Computed values

a single Co adatom on the Mo_0.75Ni_0.25 top layer of Mo(110) was studied in r2SCAN+rVV10 (remark: the added element's arrangement is assumed), where its distance to the closest Mo atom at the transition state for the easiest surface hop equals 2.35 Å, its transition-state height above the clean surface's topmost atom, for the lowest-barrier hop equals 1.88 Å, its Bader partial charge at the lowest-barrier hop's transition state equals -0.19 e and its absolute value of the Hirshfeld-projected spin moment on the adatom, easiest-hop TS equals 1.92 μB.